Simulation summary

| compound | case | functional | remark | result |
|---|---|---|---|---|
| SiH2Cl2* → SiHCl2* + H* elementary reaction on Si-terminated MnP-type RhSi ((011) facet, axes b < a < c) with an Cl precoverage of 8.8 per nm² | 1.58 nm² cell | r²SCAN+rVV10//rev-vdW-DF2 | the same calculation in rev-vdW-DF2 missed its lab check on clean surfaces' barriers; the layer rearranges into a higher form than its reference, and a lower one may exist; an adsorbed state may be short-lived | reverse barrier height, Eb,rev, from products at infinite separation on the surface 1.40 eV |
| S adatom on bare TiN(111), Ti-terminated | - | r²SCAN+rVV10 | this method missed its lab check on barriers; the program warned about an electronic state; the slab's magnetism may be an artefact | ΔE_hop, easy direction 0.280 eV |
| a-InGaZnO (In:Ga:Zn = 2:3:1) | Ga atom (neighbours O at 1.79, 1.84, 1.88 and 1.89 Å; nearest metal Ga at 2.96 Å; 1.93 Å from the defect) at an O vacancy (charge +2; the missing O was bonded to 1 In and 2 Ga; nearest metals Ga at 1.9 Å, Ga at 2.3 Å, In at 2.5 Å, In at 3.0 Å and Ga at 3.2 Å) | r2SCAN | not checked against measurements; a learned potential made the glass; without the cell's charged background, about 0.2 eV higher per unit of positive charge; with the core hole its sign may differ | ΔEB(Ga 1s, initial state) with respect to the pristine-film Ga average 0.37 eV; initial-state Ga 1s core-level binding energy shift relative to the same atom in the defect-free structure 0.59 eV |
| a-InGaZnO4 (6.9 OH/nm²) | band of the Si-H stretch of SiH3 bonded to O (the 3rd highest in wavenumber of 3 such; one mode per cell) at the reacting site after the step O-H* + SiH3(NiPr2) → O-SiH3* + HNiPr2, 1.2 nm² cell | rev-vdW-DF2 | one small patch, and a learned potential made the glass; the product may have lower forms | mean internuclear distance r of the bonds taking part in the stretch 1.508 Å |